{"formula": "Sc3Y2N5", "sg": "No. 139", "xc": "HSE06+D3(BJ)-ATM", "calculated minimum direct band gap [eV]": 1.135}
{"formula": "W7Ru", "sg": "No. 115", "xc": "PET-OMat-S (machine-learned potential)", "formation energy [eV atom⁻¹]": 0.16}
{"formula": "ZrTiN2", "sg": "P4/mmm", "case": "-1.5% uniaxial strain along [001]", "xc": "PET-MAD-S 1.6 (machine-learned potential)", "lowest zone-center optical phonon frequency (negative if imaginary) [cm⁻¹]": 199.5}
{"formula": "ordered AlAs0.5Sb0.5", "sg": "No. 31", "xc": "DFT (LDA)", "calculated energy band gap [eV]": 0.79}